Computed values

paralstonite barium calcium carbonate, H in an interstitial position (H_i) / HSE06 / transition level above valence band (+1/-1): 3.53 eV / transition level below conduction band (+1/-1): 2.57 eV
SrLaAuSe2S in Cmcm, No. 63, S vacancy (VS) / r2SCAN+rVV10 with HSE06 band edges (remark: further charges may be stable) / transition level above valence band (+2/0): 0.40 eV / transition level below conduction band (+2/0): 1.69 eV / transition level above valence band (0/-2): 1.81 eV / transition level below conduction band (0/-2): 0.28 eV
rocksaline MgMoN2, C substitutional on N (CN) / HSE06 / transition level above valence band (0/-1): 0.03 eV / transition level below conduction band (0/-1): 1.22 eV
BaSr2O3 in P-3m1, No. 164, Ni substitutional on Sr (NiSr) / r2SCAN with HSE06 band edges / transition level above valence band (+1/0): 0.97 eV / transition level below conduction band (+1/0): 3.19 eV / transition level above valence band (0/-1): 3.06 eV / transition level below conduction band (0/-1): 1.09 eV / transition level above valence band (-1/-2): 3.82 eV / transition level below conduction band (-1/-2): 0.33 eV
chalcopyrite zinc silicon arsenide in I-42d, No. 122, Nd substitutional on Zn (NdZn) / HSE06 (remark: 4f levels left out) / transition level above valence band (+1/0): 1.53 eV / transition level below conduction band (+1/0): 0.24 eV / transition level above valence band (0/-1): 1.65 eV / transition level below conduction band (0/-1): 0.11 eV
ZnAl10O16 in R3m, No. 160, Al antisite on the Zn site (AlZn) / HSE06 / transition level above valence band (+1/0): 6.33 eV / transition level below conduction band (+1/0): 0.08 eV
yttrium(III) telluride in R-3m, No. 166, Li in an interstitial position (Li_i) / HSE06 / transition level above valence band (+1/0): 1.47 eV / transition level below conduction band (+1/0): 0.04 eV
Zr2SeS3 in C2/m, No. 12, F substitutional on Se (FSe) / DD-RSH-CAM / transition level above valence band (+1/0): 1.49 eV / transition level below conduction band (+1/0): 0.01 eV
HgCd3Te4 in P-4m2, No. 115, Li substitutional on Cd (LiCd), crystallographic site 1d, (x, y, z) = (0, 0, 0.5) / HSE06 / transition level above valence band (0/-1): 0.03 eV / transition level below conduction band (0/-1): 1.08 eV
wurtz-stannite copper zinc silicon sulfide, Al substitutional on Zn (AlZn) / DD-RSH-CAM (remark: further charges may be stable) / transition level above valence band (+1/0): 2.75 eV / transition level below conduction band (+1/0): 0.55 eV
α-quartz-type gallium arsenate, As antisite on the Ga site (AsGa) / r2SCAN with HSE06 band edges (remark: further charges may be stable) / transition level above valence band (+2/0): 2.64 eV / transition level below conduction band (+2/0): 2.76 eV
AcSF in P4/nmm, No. 129, F vacancy (VF) / HSE06 / transition level above valence band (+1/0): 2.70 eV / transition level below conduction band (+1/0): 0.21 eV